Simulation summary

According to r2SCAN+rVV10, a gain peak (mostly the C-C stretch of CH bonded to two C and Hf; the higher in wavenumber of 2 such) in the infrared difference spectrum (after less before, reacting groups only, field normal to the surface, 20 cm-1 line width) of the step O-H* + HfCp2Cl2 → O-Hf(C5H5)2Cl* + HCl on OH-terminated α-cristobalite SiO2(101) with 4.9 single Si-OH groups per nm² (computational cell 1.6 nm² in area) (remark: not checked against measurements; the product may have lower forms) has an IR intensity gain per cell, expressed as a single line of equal peak height of 1.2 km/mol.